Formula & Symmetry & Theory & Onset of direct absorption at 1 per μm [eV] & Theoretical onset above band gap [eV] & Onset of direct absorption at 10 per μm [eV] & Direct absorption at 589 nm [per μm] & Efficiency of an ideal solar cell 0.5 μm thick by direct absorption [%] \\
\hline
CaSi(BO$_{3}$)$_{2}$ & #148 & r2SCAN shifted to the HSE06 gap & 8.15 & 0.29 & 8.39 & 0.00 & 0.0 \\
C$_{18}$H$_{16}$O$_{3}$ & #2 & r2SCAN+rVV10 shifted to the HSE06 gap & 4.21 & 0.01 & 4.24 & 0.00 & 0.0 \\